First-principles data

crystal & space group & case & method & remark & result \\
\hline
gas-phase reaction HfCl4 + cyclo[OSiH2OSiH2OSiH2] → Hf(OSiH2OSiH2OSiH2Cl)Cl3 & - & second reactant: a molecular model of a siloxane ring of three Si; surface modeled: silica & PBE0-D3(BJ)//ωB97X-D3(BJ) & not checked against measurements; the new group bends back onto the metal, which a surface may not allow & reaction enthalpy at 298 K -29.8 kJ/mol \\
elementary step AlH(CH₃)₂Cl* + Rh(CO)₂* → Al(CH₃)₂Cl* + RhH(CO)₂* on Al/Rh-terminated RhAl(110) & - & - & optB88-vdW//rev-vdW-DF2 & this method puts whole depositions too far uphill; a bond is so stretched that an adsorbate may be little more than its pieces & reaction energy (each species adsorbed separately) 0.37 eV \\
gas-phase silylation Rh(C2H4)2(acac) + Si2H6 → Rh(C2H4)2(SiH3) + SiH3OC(CH3)(CHC(CH3)(O)) & - & acac: acetylacetonate & r²SCAN-D4//ωB97X-D3(BJ) & not checked against measurements & reaction enthalpy at 298 K 37.2 kJ/mol \\
amorphous InGaZnO4 of low density (5.53 g/cm³) & - & In atom (bonded to 6 O; 2.64 Å from the defect) at interstitial H (charge +1; as a hydroxyl; nearest metals Zn at 2.4 Å, In at 2.6 Å, In at 2.7 Å, Ga at 2.9 Å and In at 3.4 Å) & LAK on r²SCAN geometries & such values missed their lab check, which had only other elements; a learned potential made the glass; includes a lasting rearrangement of the glass & quadrupole coupling C_Q of ¹¹⁵In 207 MHz \\
reaction Ru(EtCp)(dmpd)* + O* → Ru(cyclo[C(CH2CH2)CHCHCHCH])(dmpd)* + OH* on Ru(10-11) & - & dmpd: 2,4-dimethylpentadienyl & RPBE//rev-vdW-DF2 & this method puts whole depositions too far uphill & reaction energy (each species adsorbed separately) -1.71 eV \\
gaseous GeCl3(NHtBu) & - & name: (tert-butylamino)trichlorogermane & ωB97X-D3(BJ) & - & zero-point energy 3.922 eV \\
Cl-terminated Si(100)-(2×1) (one Cl per dimer atom) & - & C atom (bonded to 2 N, and to Si of the surface) of intact adsorbed 1,3-dimethylimidazol-2-ylidene, θ = 0.85 nm⁻² & r²SCAN ΔSCF on r²SCAN+rVV10 geometries & not checked against measurements; a bond of the surface opens; less sure, as electrons probably drifted into a level that the hole pulls down & core-level C 1s binding-energy shift (relative to C bonded to 2 N in gaseous IMe) 2.07 eV; final-state (screening) part of the C 1s shift (relative to C bonded to 2 N in gaseous IMe) -2.00 eV \\
the gas-phase dissociation Ga(NEt2) → Ga + NEt2 & - & - & r²SCAN-D4//ωB97X-D3(BJ) & not checked against measurements & bond dissociation energy at 0 K 2.97 eV \\
water attack on cluster-modeled SiGe (Ge(OH)₂F-SiH₃) with Ge-Si bond rupture in aqueous solution & - & microsolvated by 3 additional waters, in pure water, associative channel & LC-ωPBE-D3(BJ)/SMD//B3LYP-D4 & this method missed its lab check; in ωB97M-V/SMD it lies below a neighboring minimum, so is no barrier from that side & Gibbs energy of the second transition state relative to the separated reactants (Ge-Si breaks, 25 °C) 187.4 kJ/mol \\
beta-gallium(III) oxide & C2/m, #12 & oxygen divacancy, on O bonded to 3 Ga at 1.91 Å on average and O bonded to 3 Ga at 1.87 Å on average, magnetization 0 μB per cell at charge +2 and 1 μB per cell at charge +1 & HSE06 hybrid DFT & one charge is never the lowest (negative U); such values missed their lab check & relaxation energy (charge +2, from the geometry of charge +1) 1.29 eV; Huang Rhys factor (charge +2, from the geometry of charge +1) 60; effective phonon energy (charge +2, along the +2/+1 configuration coordinate) 18 meV; effective phonon energy (charge +1, along the +2/+1 configuration coordinate) 19 meV \\
bond-breaking step that turns adsorbed CHC into adsorbed C2 plus hydrogen adatom on Al/Co-terminated CoAl(110) & - & - & RPBE//rev-vdW-DF2 & - & activation barrier from the adsorbed reactant 1.34 eV \\
[Sr(H₂PO₄)(H₂O)₇]+ in aqueous media & - & square antiprismatic, singlet, ligand bound by 1 phosphoryl O, protonated at phosphoryl O ×2; ligand, in any protonation state: phosphate & ωB97M-V/SMD//B3LYP-D4 with no outer waters & - & Wiberg bond order from Sr to the ligand's phosphoryl O 0.06; lowest Wiberg bond order from Sr to water 0.04; highest Wiberg bond order from Sr to water 0.05 \\
amorphous In-Ga mixed oxide with a molar In-to-Ga ratio of 1:5 & - & O atom (of a hydroxyl; neighbours Ga at 1.98 Å (which has 5 O), In at 2.29 Å (5 O), In at 2.57 Å (4 O); H at 0.976 Å; 0.98 Å from the defect) at interstitial H (charge -1; as a hydroxyl; nearest metals Ga at 2.6 Å, Ga at 2.6 Å, In at 2.8 Å, Ga at 3.1 Å and Ga at 3.1 Å) & LAK on r²SCAN geometries & such values missed their lab check; a learned potential made the glass; metals trap two of the electrons, and in HSE06 such forms are almost never as stable as charge +1 & quadrupole coupling C_Q of ¹⁷O -5.87 MHz; field-gradient asymmetry η 0.59 \\
WC (tungsten carbide) & P6̄m2, #187 & interstitial Cu (Cuᵢ) diffusion & r2SCAN meta-GGA & - & Bader charge of Cu (in the lowest state) -0.20 e; magnetic moment of Cu (in the lowest state) 0.0 μB; relaxation volume (in the lowest state) 13.2 Å³; shortest Cu-C distance (in the lowest state) 1.84 Å; shortest Cu-W distance (in the lowest state) 2.33 Å \\
gas-phase reaction RuCp2 + SiH(OSiH3)3 → RuHCp + Si(OSiH3)3(cyclo[CHCHCHCHCH]) & - & second reactant: a molecular model of a hydride; surface modeled: silica & ωB97X-D3(BJ) & - & transition-state entropy at 298 K and 1 bar (relative to the separated reactants, singlet path, step 1 of 2) -178.9 J/(mol K); zero-point contribution to the transition-state enthalpy (relative to the separated reactants, singlet path, step 1 of 2) 1.6 kJ/mol \\
5-layer stack of BN in Ab Bc Ca Ac Ca stacking & - & atomic planes listed from the bottom, A/B/C for anions and a/b/c for cations & HSE06 on r²SCAN+rVV10 geometries & not checked against measurements & computed band gap 5.35 eV \\